{"formula": "Rb2W3O9(SeO3)", "sg": "P63", "xc": "G0W0@r2SCAN (with r2SCAN's spin-orbit coupling added)", "calculated min. direct gap (G0W0, incl. SOC) [eV]": 4.64, "calculated G0W0+SOC direct–fundamental gap difference [eV]": 0.06}